Computed values

Q: What does ωB97M-V/SMD//B3LYP-D4 with no outer waters give for the aqueous species VO(H<sub>2</sub>O<sub>2</sub>)(O<sub>2</sub>)<sub>2</sub>⁻ (roughly pentagonal pyramidal, singlet, ligand bound by 4 O and 1 OH, protonated at O and coordinated O; ligand, in any protonation state: peroxide)?
A: The V partial atomic charge (IAO) is 1.36 e, the H<sub>2</sub>O<sub>2</sub> ligand group charge from intrinsic atomic orbital analysis is 0.14 e, the IAO ligand charge q(O<sub>2</sub>), mean per ligand is -0.93 e, the IAO charge on the oxo ligand is -0.63 e and the q<sub>IAO</sub>(most positive H) is 0.451 e.